transition-state theory on RPBE with r2SCAN+rVV10's prefactor predicts that a single Ir adatom on Cu(100) under 3% of biaxial compression (remark: not checked against measurements; the prefactor is assumed, and may be tenfold off) has a single-path rate of place exchange between adatom and surface atom at 25 °C of 4.3 s⁻¹, a single-path rate of place exchange between adatom and surface atom at 100 °C of 1000 s⁻¹, a single-path rate of place exchange between adatom and surface atom at 250 °C of 530000 s⁻¹ and a single-path rate of place exchange between adatom and surface atom at 400 °C of 1.7e+07 s⁻¹. transition-state theory on r2SCAN+rVV10 predicts that a single W adatom on Ag(1 ML, pseudomorphic)/Mo(110) (remark: not checked against measurements; the clean slab's structure differs between functionals; the added element's arrangement is assumed; the prefactor is assumed, and may be tenfold off) has a single-path rate of place exchange between adatom and surface atom at 25 °C of 0.26 s⁻¹, a single-path rate of place exchange between adatom and surface atom at 100 °C of 97 s⁻¹, a single-path rate of place exchange between adatom and surface atom at 250 °C of 84000 s⁻¹ and a single-path rate of place exchange between adatom and surface atom at 400 °C of 3.6e+06 s⁻¹. transition-state theory on PBEsol predicts that an individual Ru atom on the (211) surface of W (remark: the same calculation in r2SCAN+rVV10 missed its lab check on barriers; the prefactor is assumed, and may be tenfold off) has a single-path rate of place exchange between adatom and surface atom at 25 °C of 7.7e-20 s⁻¹, a single-path rate of place exchange between adatom and surface atom at 100 °C of 1.7e-13 s⁻¹, a single-path rate of place exchange between adatom and surface atom at 250 °C of 2.8e-06 s⁻¹ and a single-path rate of place exchange between adatom and surface atom at 400 °C of 0.029 s⁻¹.